initially bare β-Si3N4(10-10), then modified (added HF: 0.8 per nm²), recoil ejection of NH from the surface, 9.198 eV of recoil energy imparted along the outward normal to the entire NH moiety, attached via 2 N–Si bonds with its N lying 2.06 Å beneath the topmost atom, 1.32 nm² simulation cell, 0 K, single run
functional: r2SCAN molecular dynamics
kinetic energy of the NH centre-of-mass motion normal to the surface after 5.15 fs: 6.91 eV
kinetic energy of the NH centre-of-mass motion normal to the surface after 11.48 fs: 3.49 eV
kinetic energy of the NH centre-of-mass motion normal to the surface after 21.35 fs: 1.23 eV
kinetic energy of the NH centre-of-mass motion normal to the surface after 34.05 fs: 0.88 eV
kinetic energy of the NH centre-of-mass motion normal to the surface after 51.27 fs: 0.55 eV
kinetic energy of the NH centre-of-mass motion normal to the surface after 71.26 fs: 0.46 eV

the reaction CH3CH2I* → CH2CH2I* + H* on Ru(0001) precovered with 4.9 C2H5 per nm², 1.02 nm² cell
functional: r2SCAN+rVV10//rev-vdW-DF2
remark: the same calculation in rev-vdW-DF2 missed its lab check on clean surfaces' barriers; the layer has a lower arrangement that the search missed; the barrier may be too high, as the path starts above the reactants' lowest state; the search may have missed a lower arrangement of the layer; the clean surface's value is doubtful
coverage-induced shift of the transition-state energy from its clean-surface value, both relative to the gas phase: 1.61 eV